Calculated properties

[PET-OMAD-S (machine-learned potential)] TaTi3Si4 (space group Pm) (remark: without LO-TO splitting): ω_max(Γ) = 460 cm^-1
[PBE] tungsten disulfide, free-standing 2D crystal: mean in-plane stiffness (2D Young's modulus) = 138.9 N/m
[r2SCAN+rVV10] CeTe3, sheet, -2% biaxial strain in its plane: calculated energy gap = 0.00 eV
[PBE] TaVN2 (space group Imm2): lowest zone-center optical phonon frequency (negative if imaginary) = 166.2 cm^-1
[PBEsol] Ag6MnO4 (space group P6_3mc, No. 186), at the lattice parameters of Na6MnO4 (remark: doubtful): D(E) averaged from about 0.4 eV below to about 0.4 eV above EF = 0.186 states/eV per atom
[PBE] GePd4Si3 (space group Pm, No. 6), under uniaxial strain of +1% in the [100] direction: unit cell dimension a = 5.745 Å, b-axis lattice constant = 3.452 Å, lattice constant c = 6.238 Å, D_calc = 7.820 g cm⁻³, mean distance to the closest neighbouring atom = 2.475 Å, d_min(Ge–first shell) = 2.540 Å
[PBEsol] GePtZr (space group P4/nmm, No. 129): calculated energy gap = 0.00 eV
[r2SCAN+D3(BJ)-ATM] O4PTa (space group Cmcm, No. 63): bulk modulus B0 = 160 GPa
[GFN1-xTB (tight binding)] Mo3S8Ta (space group P-6m2, No. 187): cell volume per atom = 17.6 Å3/atom
[PBEsol] CdMgO3Zn (space group Cm, No. 8), under uniaxial strain of +2% in the [001] direction: strain-induced change in total energy = 0.666 meV atom⁻¹, uniaxial stress (tension positive) = 0.944 GPa
[PBE] InN4Sc3 (space group P4/mmm, No. 123), at the lattice parameters of YSc3N4: calculated smallest direct gap = 0.397 eV
[PBE] CaY6Ag (space group P-6m2): cell volume per atom = 30.9 Å3/atom